Calculated properties

[GGA-PBEsol] AuLaGe, (11-20) slab, about 9 Å thick (on the ordered crystal's own axes), with Ag for the outermost Au: E_vac − E_F = 3.58 eV
[HSE] Rh₃Ti [Pm-3m], Al substitutional on Ti, 1 in 8 (remark: doubtful: it includes the strain energy of another functional's geometry): ΔE_sub = 0.63 eV
[r2SCAN+SOC] Zn₄PdCa₂Si₃ [P-4m2]: density of states N(E) averaged over approximately E_F ± 0.4 eV = 0.300 states/eV per atom
[GGA-PBEsol] Rh₂Cr [P6₃/mmc], (0001) slab, 6.4 Å film (remark: doubtful): E_vac − E_F = 4.79 eV
[MACE-MPA-0 (machine-learned potential)] ordered In₀.₅Al₀.₅P [Pmm2], neutral missing In atom (site 3 of 3), 24-atom cell, from the pure elements: formation energy E_f = 3.96 eV
[HSE] samarium ferrite [Pnma]: largest local spin magnetic moment μ_spin = 4.931 Bohr magnetons
[SevenNet-0 (machine-learned potential)] Al₆CuNiPt₂ [P3m1]: bulk modulus B = 133 GPa
[PBEsol+DMFT] Ni₈Si [I4/mmm], neutral missing Ni atom (next to 11 Ni and 1 Si), 27-atom cell: maximum dynamically screened moment of a d shell in the paramagnetic state = 0.249 Bohr magnetons, highest instantaneous on-site magnetic moment of the d electrons = 1.030 Bohr magnetons
[r²SCAN] Sn₄CuAuCo₂ [P-3m1]: unit-cell edge length a = 4.044 Å, c-axis lattice parameter = 10.40 Å, ρ = 9.618 g cm⁻³, average nearest-neighbor distance ⟨d_NN⟩ = 2.574 Å, minimum nearest-neighbour distance = 2.516 Å
[HSE] CoFe₄Zr₅ [P4/mmm], (110) slab, 8.8 Å film: computed band-gap energy = 0.00 eV
[SevenNet-l3i5 (machine-learned potential)] Ag₃W₅ [Immm] (remark: doubtful: it relaxed to a cell whose proportions differ from the given one's by over 8%): volume = 16.8 Å³ per atom
[optB88-vdW] AlWN₂ [P3m1], (11-20) slab, 7.5 Å film: density of states N(E) averaged over approximately E_F ± 0.2 eV = 0.199 states/eV per atom
[r²SCAN] Pt2Ag5, (100) film, about 9 Å thick ({310} on the underlying cubic axes), with Li for the outermost Ag: E_vac − E_F = 4.47 eV
[r²SCAN] bismuth oxyselenide [I4/mmm], Ge substitutional on O, 1 in 10: unit-cell edge length a = 4.025 Å, c-axis lattice parameter = 12.40 Å, ⟨d⟩ from the doped site to its 4 NNs = 2.748 Å, change in average atomic volume = 7.916 %
[PBEsol+D3] Bi₃Sb₅O₁₄ [P1]: conduction-band effective mass = 1.16 m_0
[r²SCAN] Al₃CuNiRu [P3m1]: unit-cell edge length a = 4.135 Å, c-axis lattice parameter = 5.130 Å
[optB88-vdW] Cu₄Mg₂Ca, (100) slab, about 8 Å thick (on the ordered crystal's own axes), with Ni for the outermost Cu (remark: doubtful): density of states N(E) averaged over approximately E_F ± 0.2 eV = 0.649 states/eV per atom
[GGA-PBEsol] InCuMg₂Se₄ [Cm], Hf substitutional on In, 1 in 6 (remark: doubtful): ΔE_sub = -0.50 eV
[WC] Ti5Se4 [I4/m], Hf substituting for Ti (7-fold site), 1 in 15: density of states N(E) averaged over approximately E_F ± 0.4 eV = 0.775 states/eV per atom
[GGA-PBEsol] La2PdZnAs2O2 [P-4m2], Sn substituting for As, 1 in 8: ΔE_sub = 0.44 eV
[r2SCAN+D3(BJ)] Ca₂GeS₄ [Fddd], (001) slab, 7.5 Å film: γ_surf = 0.54 J m-2
[GGA-PBEsol] Sc₂Y₂Ge₂N [I4/mmm], (100) slab, 8.5 Å film: E_vac − E_F = 3.18 eV
[r²SCAN] In₃ZnAg₃ [P6₃/mmc] (remark: doubtful: the k-mesh, or the interpolation on it, may be too coarse): unit-cell edge length a = 8.577 Å, c-axis lattice parameter = 4.476 Å
[GGA-PBEsol] AlGa₂MgCa [I-4m2], (100) slab, 4.2 Å film: E_vac − E_F = 3.46 eV
[OFR2] SnIn₂Mg₉ [P4/mmm], neutral missing Mg atom (site 2 of 4), 24-atom cell: density of states N(E) averaged over approximately E_F ± 0.4 eV = 0.420 states/eV per atom
[EAM (force field)] Pd₅Pt [C2/m], (010) slab, 16.5 Å film: γ_surf = 1.82 J m-2
[rVV10] Sc3RuPt2, (10-10) film, about 12 Å thick ({211} on the underlying cubic axes), with Cu for the outermost Pt: E_vac − E_F = 3.67 eV
[GGA-PBEsol] orthorhombic barium vanadium trisulfide, (010) slab, 11.4 Å film: average nearest-neighbor distance ⟨d_NN⟩ = 2.424 Å, height difference between the highest and lowest nuclei in the film = 9.630 Å, minimum nearest-neighbour distance = 2.189 Å
[rVV10] Pt₂ZrS₂Se₄ [Cm], two-dimensional crystal, 2 layers: conduction-band effective mass = 0.58 m_0
[PET-OMat-S (machine-learned potential)] Ag₃Pd₂Mg₃ [P-62m], (10-10) slab, 12.6 Å film: γ_surf = 1.08 J m-2
[r²SCAN] CoNbP [Pnma], (100) slab, 9.1 Å film: γ_surf = 2.79 J m-2
[GGA-PBEsol] FeMoTi₂ [P4/mmm], (110) slab, 6.4 Å film: magnetic moment = 0.17 μB per atom